PBEsol run on RuCo2Al3 (P4/mmm) finished: mean density of states in a window of roughly ±0.2 eV centred on EF = 0.456 states/eV per atom, Hill-averaged shear modulus GH = 123.9 GPa, VRH-averaged elastic modulus E = 308.1 GPa, c11 = 331.5 GPa, c12 = 129.3 GPa, c13 = 131.4 GPa
r²SCAN+rVV10 run on L21 Co2MnSb, at 6 GPa finished: mean density of states in a window of roughly ±0.2 eV centred on EF = 0.187 states/eV per atom, avg. Fermi velocity vF = 8.480 10⁵ m/s, spin polarisation of the electronic states near the Fermi level = 99.98 %, maximum local spin moment = 3.608 μB
LAK run on Pb2CaBiBr2Cl (P4/mmm) finished: mean density of states in a window of roughly ±0.2 eV centred on EF = 0.112 states/eV per atom
r²SCAN+SOC run on Nb3B4 (Immm), -2.4% biaxial strain in the (100) plane, other dimensions held finished: mean density of states in a window of roughly ±0.2 eV centred on EF = 0.259 states/eV per atom, E(ε) − E(0) = 28.00 meV/atom, average in-plane stress (tensile positive) = -18.95 GPa
HSE06 run on Ca2HgNAs (P4/mmm), on the lattice of Ca2HgNSb finished: mean density of states in a window of roughly ±0.2 eV centred on EF = 0.174 states/eV per atom
optB88-vdW run on ScRuCo2C (P4/mmm) finished: mean density of states in a window of roughly ±0.2 eV centred on EF = 0.430 states/eV per atom, spin polarisation of the electronic states near the Fermi level = -46.12 %, maximum local spin moment = 0.532 μB
PBEsol run on Sc2SbSe (R-3m) finished: mean density of states in a window of roughly ±0.2 eV centred on EF = 0.480 states/eV per atom, avg. Fermi velocity vF = 4.854 10⁵ m/s
AM05 run on TiNb2CN2 (P3m1) finished: mean density of states in a window of roughly ±0.2 eV centred on EF = 0.642 states/eV per atom, spin polarisation of the electronic states near the Fermi level = 0.06 %, maximum local spin moment = 0.150 μB
PBEsol run on Ca2PdNiZn (Imm2), +1.5% biaxial strain in the (001) plane finished: mean density of states in a window of roughly ±0.2 eV centred on EF = 0.478 states/eV per atom, E(ε) − E(0) = 2.635 meV/atom, average in-plane stress (tensile positive) = 1.500 GPa
HSE12 run on YPd2Al (P6_3/mmc) finished: mean density of states in a window of roughly ±0.2 eV centred on EF = 0.432 states/eV per atom
LDA run on MgYPt2 (Fm-3m) finished: mean density of states in a window of roughly ±0.2 eV centred on EF = 0.476 states/eV per atom, avg. Fermi velocity vF = 7.672 10⁵ m/s, Hill-averaged shear modulus GH = 22.61 GPa, VRH-averaged elastic modulus E = 64.16 GPa, c11 = 145.8 GPa, c12 = 124.2 GPa
HSE06 run on Mg2Y2CuAu3 (I4mm) finished: mean density of states in a window of roughly ±0.2 eV centred on EF = 0.480 states/eV per atom